Simulation summary

amorphous InGaZnO$_4$ quenched at 3 K/ps, O atom (bonded to 2 Ga and 2 Zn; 3.39 Å from the defect) at an O vacancy holding one H (charge +1; as H on metal; the missing O was bonded to 2 In and 1 Ga; nearest metals Ga at 1.8 Å, In at 2.0 Å, In at 2.4 Å, Zn at 3.2 Å and Zn at 3.3 Å); r2SCAN meta-GGA (remark: such values missed their lab check; a learned potential made the glass); NQCC C_Q for ¹⁷O 3.23 MHz; quadrupolar asymmetry parameter η$_Q$ 0.59